| Formula | Case | Theory | Magnetic moment within the AlF's atomic spheres (at 129.48 fs) [μB] |
|---|---|---|---|
| initially bare Al(111), then modified (added F: 7.3 per nm²) | recoil ejection of AlF from the surface, kick along the outward normal to the group AlF as a whole, which has 3 Al-F bonds to the surface and whose Al lies 1.58 Å below the highest atom, 0.83 nm² cell at 0 K, one trajectory after a recoil of 9.413 eV | r2SCAN molecular dynamics | 0.00 |